Q: What does PBEsol ΔSCF on HSE06 geometries give for a Zr atom (bonded to 7 O at 1.99 to 2.70 Å; 6.2 Å from the defect's centre; 1.3 Å into the orthorhombic Hf0.5Zr0.5O2 from the interface) at interstitial H (charge +1; 2.1 Å into the amorphous SiO2 from the interface) in a stack of orthorhombic Hf0.5Zr0.5O2(100) on amorphous SiO2 (remark: atoms' shifts narrowly missed their lab check; one small model of the interface; the alloy is an ordered stand-in)?
A: The core-level Zr 3d binding-energy shift (relative to the same atom without the defect) is 0.24 eV, the initial-state part of the Zr 3d shift (relative to the same atom without the defect) is 0.23 eV and the final-state (screening) part of the Zr 3d shift (relative to the same atom without the defect) is 0.01 eV.

Q: What does LAK ΔSCF on r2SCAN geometries give for a Zr atom (bonded to 7 O at 2.06 to 2.28 Å; bonded to the added O; 2.7 Å into the orthorhombic Hf0.5Zr0.5O2 from the electrode's outer plane that the polarization points towards) at interstitial O (1.9 Å into the orthorhombic Hf0.5Zr0.5O2 from the electrode's outer plane that the polarization points towards) in a stack of orthorhombic Hf$_{0.5}$Zr$_{0.5}$O$_2$ sandwiched between W(001) electrodes with 6.0 additional O atoms/nm² (remark: atoms' shifts narrowly missed their lab check; one small model of the interface; the stack has a lower, rebuilt form; includes a wider rearrangement of the stack; without the defect, a final state screened by an electron from the metal, up to 1 eV under the poorly screened one; a final state screened by an electron from the metal, up to 1 eV under the poorly screened one)?
A: The core-level Zr 3d binding-energy shift (relative to the same atom without the defect) is -0.04 eV.

Q: What does r2SCAN ΔSCF give for the V$_\text{O}$–V$_\text{Zr}$ pair in zircon (ZrSiO$_4$) (charge 0, atom: Zr with 7 O at 1.97 to 2.24 Å, 3.7 Å from the defect) (remark: such values missed their lab check, which had only other elements)?
A: The core-level Zr 3d binding-energy shift (relative to the perfect crystal) is -0.31 eV, the initial-state part of the Zr 3d shift (relative to the perfect crystal) is -0.40 eV and the final-state (screening) part of the Zr 3d shift (relative to the perfect crystal) is 0.09 eV.